Calculated properties

HSEsol run on monoclinic Ba2SnPbO6 (space group C2/m, monoclinic) (remark: doubtful: the cell and its end members may not have kept one structure) finished: energy of mixing from BaPbO3 and BaSnO3 in the Imma structure = 8.364 meV/atom